Computed values

Formula	Case	Method	Remark	Baseline mean ICOHP per surviving Ge–Ge back bond, prior to modification, surface Ge that goes on to bond 1 added H [eV]	Average back-bond ICOHP to Ge after surface modification (unbroken bonds, surface Ge with 1 added H) [eV]
germanium (100) surface, initially bare with p(2×2) buckled dimers, with 4.7 × 10¹⁴ H atoms/cm² adsorbed	1.28 nm² cell	r2SCAN+rVV10	from a provisional projection	-4.86	-5.06